Calculated properties

With RPBE, we obtain for the (31-3) surface of In5Sn2Bi5 (C2/m) a work function of 3.8 eV.

Calculations on the (01-15) surface of MnPd4Al3 (R-3m) with r²SCAN yield a work function of 4.4 eV.

With r²SCAN, we obtain for the (201) surface of PbPtTe (P213) a work function of 4.5 eV.

Calculations on the (20-23) surface of 4H-Ag (P63/mmc) with r²SCAN yield a work function of 4.3 eV. Experimentally, Ag (fcc, Fm-3m) has a work function of 4.3 eV.

With r²SCAN+rVV10, we obtain for the ThFe2SiC (112) surface (Cmcm) (spin polarisation off) a work function of 3.7 eV.

Calculations on the Nb4CrSi3 (310) surface (I4/mcm) with r²SCAN yield a work function of 4.3 eV.

Calculations on the Sc5S7 (20-3) surface (C2/m) with PBEsol yield a work function of 4.6 eV.

Calculations on the (11-20) surface of MnIr3 (P63/mmc) with r²SCAN yield a work function of 4.8 eV.

Calculations on the Pd4B (11-1) surface (C2/c) with r²SCAN yield a work function of 4.4 eV.

Calculations on the Sc3Te (010) surface (Cmcm) with r²SCAN+rVV10 yield a work function of 3.8 eV.

With r²SCAN, we obtain for the (111) surface of L12 Ag3Au (Pm-3m) a work function of 4.5 eV.

With r²SCAN, we obtain for the Nd3Ni2Ga3 (010) surface (Cmcm) (spin polarisation off) a work function of 2.7 eV.

Calculations on the TiMn2Al5 (112) surface (I4/mmm) with r²SCAN yield a work function of 4.2 eV.

Calculations on the Mg7Ag2 (11-20) surface (P-3m1) with r²SCAN yield a work function of 3.9 eV.

With r²SCAN, we obtain for the Zr2Cu2Al (010) surface (Cmmm) a work function of 4.5 eV.

Calculations on the Pt3Tl2 (10-10) surface (P63/mmc) with r²SCAN yield a work function of 4.3 eV.

With r²SCAN, we obtain for the (101) surface of CoP (Pnma) a work function of 5.4 eV.

With r²SCAN, we obtain for the PrAl2Si2 (10-12) surface (P-3m1) a work function of 4.2 eV.

With r²SCAN, we obtain for the ZrNbN2 (10-10) surface (P63/mmc) a work function of 3.3 eV.

With r²SCAN+rVV10, we obtain for the (20-1) surface of La3Pd4In7 (C2/m) a work function of 4.0 eV.

Calculations on the Pd2B (101) surface (Pnnm) with RPBE yield a work function of 4.9 eV.

Calculations on the V3Mn2Ru (001) surface (P4/mmm) with r²SCAN yield a work function of 3.7 eV.

With r²SCAN, we obtain for the Cu4Zn3Ga2 (10-17) surface (R-3m) a work function of 4.5 eV.

With r²SCAN, we obtain for the Mo2BeB (120) surface (Amm2) a work function of 4.3 eV.

With r²SCAN, we obtain for the (20-25) surface of Ca2Pd3Ge (R-3m) a work function of 3.0 eV.

With r²SCAN, we obtain for the β-LiAl (111) surface (Fd-3m) a work function of 3.2 eV.

Calculations on the Hf2Cu2Ga3 (010) surface (Cmcm) with r²SCAN yield a work function of 4.5 eV.

With PBEsol, we obtain for the (001) surface of Y2Zr2N3 (C2/m) a work function of 3.5 eV.

Calculations on the D022 NbAl3 (101) surface (I4/mmm) with r²SCAN yield a work function of 4.5 eV.

With r²SCAN, we obtain for the NbPt3 (100) surface (Pmmn) a work function of 5.0 eV.

With r²SCAN, we obtain for the Fe5Ga3 (111) surface (Cmmm) a work function of 4.3 eV.

With r²SCAN, we obtain for the Sc2CoSi2 (20-1) surface (C2/m) a work function of 3.2 eV.